Calculated properties

| formula | space group | functional | remark | conduction-band effective mass [m₀] |
|---|---|---|---|---|
| monoclinic MgGeP₂O₈ | #12 | r2SCAN | - | 0.59 |
| monoclinic sodium gold barium selenide NaAuBaSe₂ | #13 | PBEsol | - | 0.47 |
| cubic intermetallic LiScAuAl | #216 | mBEEF | - | 0.73 |
| orthorhombic Ba₂Y₂AgAuSe₂Te₄ | #38 | r2SCAN | - | 0.57 |
| rhombohedral lithium niobium sulfide LiNbS₃ | #161 | MS-B86bl | - | 0.81 |
| BaSrSn2Se4 | P2/m | WC | - | 0.21 |
| monoclinic magnesium cadmium zinc sulfide MgCdZnS₃ | #8 | PBEsol | - | 0.19 |
| trigonal ScPbIO₆ | #149 | MS1 | - | 0.70 |
| tetragonal rubidium cesium zinc oxide RbCsZnO₂ | #107 | LDA | - | 0.49 |
| orthorhombic ScPO₄ | #65 | r2SCAN | - | 0.55 |
| Cs5AuO2S | P4/mmm | LAK | - | 0.99 |
| Mg2Si2P2SbAs | P1 | r²SCAN+D4 | - | 0.31 |
| tetragonal Ga₇As₆P | #119 | PBEsol | - | 0.04 |
| RbCsNa2SeS | Imm2 | EV93 | - | 0.31 |
| Ga2S2Te | Cc | LMBJ | - | 0.39 |
| rhombohedral lithium rhenium bromide Li₂ReBr₆ | #148 | BEEF-vdW | not the ground state; doubtful | 2.09 |